Calculated properties

crystal	space group	system	theory	remark	result
ordered Sn0.25Si0.75O2	P3m1, #156	-	EV93	-	electron effective mass 0.73 mₑ
NaAg3TiTe4 (sodium silver titanium telluride)	P-43m, #215	Hg on the Ag site (Hg(Ag)), 1/12 substitution	SevenNet-l3i5 (machine-learned potential)	-	substitutional energy 0.23 eV
ordered Ta0.5Nb0.5C	R3m, #160	(11-20) surface, 4.6 Å slab	HSE12s+SOC	-	workfunction 3.87 eV
Pd2AuSe3	P-3m1	-	LDA	-	near-Fermi-level density of states (DOS, window half-width ≈ 0.4 eV) 0.375 states/eV per atom
double perovskite In2MnNiO6	-	-	PBEsol	-	V/N 10.2 Å^3/atom
UPAs	P4/nmm, #129	-	PBEsol	-	cell length a 3.812 Å; cell parameter along the c axis 7.787 Å; density ρ 10.10 g/cc; avg. NN distance r_NN 2.715 Å; shortest interatomic distance 2.695 Å
intermetallic TiRh5Zn2	I4/mmm, #139	-	HSE06	doubtful: it includes the strain energy of another functional's geometry	ΔE_f -0.63 eV/atom
intermetallic Rh2Co	P-3m1, #164	-	HSE06	doubtful: it includes the strain energy of another functional's geometry	ΔE_f -0.05 eV/atom
KHBr2	I4/mcm, #140	(100) surface, 3.6 Å slab	HISS+SOC	-	ionization energy 7.87 eV
orthorhombic LaTaO4	-	Ba on the La site (Ba(La)), 1/4 substitution	DD-r²SCANH	-	calculated largest energy gap near the Fermi level 3.414 eV; calculated energy gap between occupied and unoccupied states 2.170 eV; total spin magnetic moment of the cell 1 Bohr magnetons; largest on-site spin moment 0.672 Bohr magnetons
Ba2OFAt	C2/m	-	DD-r²SCANH	-	calculated largest energy gap near the Fermi level 5.205 eV; calculated energy gap between occupied and unoccupied states 5.205 eV
NaBC	P6_3/mmc, #194	(11-20) surface, 5.6 Å slab	r²SCAN	-	ionization energy 2.97 eV